Compound	Symmetry	Theory	Remark	Energy relative to the composition-weighted average of Sr2Bi and La2Bi in their I4/mmm forms [meV atom⁻¹]
orthorhombic SrLaBi	Imm2, #44	r2SCAN+rVV10	doubtful: it includes the strain energy of another functional's geometry	113.4